DFT results

At the SG4 level, Si (Cmmm) shows a density of states within about 0.4 eV of the Fermi level of 0.364 states/eV per atom and a highest zone-centre vibration of the computed cell of 355.6 cm⁻¹.

According to r2SCAN meta-GGA, Co7 Ni1 Ti4 (P2/m) has a density of states within about 0.4 eV of the Fermi level of 1.307 states/eV per atom and a highest zone-centre vibration of the computed cell of 388.5 cm⁻¹.

At the LAK level, TaWMo2S8 (P3m1) shows a density of states within about 0.4 eV of the Fermi level of 0.174 states/eV per atom.

According to GGA-PBEsol, Hf3 In1 Ti1 (Imm2) has a density of states within about 0.4 eV of the Fermi level of 1.134 states/eV per atom, a highest zone-centre vibration of the computed cell of 209.8 cm⁻¹ and an energy of mixing from Ti4In and Hf4In in the Immm structure of 5.479 meV/atom.

At the GGA-PBEsol level, Ag1 Cu2 Ni9 (C2/m) (remark: doubtful: it relaxed to a cell whose proportions differ from the given one's by over 8%) shows a density of states within about 0.4 eV of the Fermi level of 1.292 states/eV per atom, a spin polarisation near the Fermi level of -58.74 %, a shear modulus (Hill average) of 82.36 GPa, a Young's modulus (Hill average) of 217.8 GPa, a highest zone-centre vibration of the computed cell of 300.7 cm⁻¹ and a largest spin moment on one atom of 0.673 μB.

At the HISS level, Mo1 Si8 Ta1 W2 (Cmmm) shows a density of states within about 0.4 eV of the Fermi level of 0.154 states/eV per atom.

According to optPBE-vdW, Ga1 V1 (P21/m) has a density of states within about 0.4 eV of the Fermi level of 0.648 states/eV per atom.

According to r2SCAN meta-GGA, Ba2 Zn3 (C2/m) has a density of states within about 0.4 eV of the Fermi level of 0.661 states/eV per atom.

According to GGA-PBEsol, Co1 Fe2 Ni1 P4 Pd4 (I-42m) (shear strain of +6.75% between the [100] and [001] directions) has a density of states within about 0.4 eV of the Fermi level of 0.390 states/eV per atom, an energy relative to the unstrained cell of 9.183 meV/atom and a shear stress of 3.663 GPa.

At the DFT-LDA level, AuIn2 (Fm-3m) shows a density of states within about 0.4 eV of the Fermi level of 0.321 states/eV per atom.

At the r2SCAN meta-GGA level, Ca4 Ga2 Ni3 Pt1 (Cm) shows a density of states within about 0.4 eV of the Fermi level of 0.501 states/eV per atom, a highest zone-centre vibration of the computed cell of 245.9 cm⁻¹ and an energy of mixing from Ca2Ni2Ga and Ca2Pt2Ga in the Immm structure of -7.273 meV/atom.

According to DFT-LDA, Al2 Co1 Mo1 Ni2 (I4/mmm) has a density of states within about 0.4 eV of the Fermi level of 0.705 states/eV per atom and a largest spin moment on one atom of 0.000 μB.

According to SOGGA11, CdZrZn (P4/nmm) has a density of states within about 0.4 eV of the Fermi level of 0.559 states/eV per atom.

According to r2SCAN+SOC, Ag3 Se1 Te5 Tl3 (Cm) has a density of states within about 0.4 eV of the Fermi level of 0.595 states/eV per atom.

According to GGA-PBEsol, Co6 Mn1 Si4 V1 (C2/m) has a density of states within about 0.4 eV of the Fermi level of 0.755 states/eV per atom, a spin polarisation near the Fermi level of -2.76 %, a shear modulus (Hill average) of 85.33 GPa, a Young's modulus (Hill average) of 227.7 GPa, a largest spin moment on one atom of 3.039 μB and a Poisson's ratio (Hill average) of 0.334.

According to r2SCAN meta-GGA, Al1 B8 Cd2 Ta1 (P6/mmm) (in the unit cell of Mg2TaAlB8) has a density of states within about 0.4 eV of the Fermi level of 0.149 states/eV per atom.